Hf4N2O5 (space group I4cm) | r2SCAN meta-GGA (remark: without LO-TO splitting) | highest zone-center phonon frequency 786 cm⁻¹